Compound & Symmetry & Functional & Remark & E$_{form}$ [eV per atom] \\
\hline
BaAuSn$_2$Ge (barium gold tin germanide) & I4mm & r2SCAN+SOC & doubtful: it includes the strain energy of another functional's geometry & -0.54 \\
TiMoSi (titanium molybdenum silicide) & P$\bar{6}$2m & DFT-LDA & doubtful: it includes the strain energy of another functional's geometry & -0.61 \\